First-principles data

Formula & Symmetry & Functional & Result \\
\hline
AgAs$_{3}$S$_{5}$ & C2/m & r2SCAN & DOS effective mass m$_{d}$* of the conduction band 0.28 m₀; N$_{c}$ at room temperature 3.7e+18 per cm³; energy distance from the lowest conduction band to the next 0.07 eV; hole mass 0.62 m₀; density of states effective mass of holes 0.84 m₀; hole effective density of states (Nv) at room temperature 1.9e+19 per cm³ \\
La2CoMnO6 & P21/c & r2SCAN+U & DOS effective mass m$_{d}$* of the conduction band 1.3 m₀; N$_{c}$ at room temperature 3.7e+19 per cm³; energy distance to the next-lowest conduction band with the same spin orientation 0.00 eV; separation between E$_{c}$↑ and E$_{c}$↓ 0.86 eV; hole mass 1.1 m₀; density of states effective mass of holes 1.6 m₀ \\
Bi$_{6}$O$_{12}$Te & R$\bar{3}$ & r2SCAN & DOS effective mass m$_{d}$* of the conduction band 4.0 m₀; N$_{c}$ at room temperature 2e+20 per cm³; energy distance from the lowest conduction band to the next 0.73 eV; hole mass 1.8 m₀; density of states effective mass of holes 5.0 m₀; hole effective density of states (Nv) at room temperature 2.8e+20 per cm³ \\
RaVF6 & C2/m & r2SCAN+U & DOS effective mass m$_{d}$* of the conduction band 9.3 m₀; N$_{c}$ at room temperature 7.1e+20 per cm³; energy distance to the next-lowest conduction band with the same spin orientation 0.00 eV; separation between E$_{c}$↑ and E$_{c}$↓ 0.72 eV; hole mass 18 m₀; density of states effective mass of holes 7.9 m₀ \\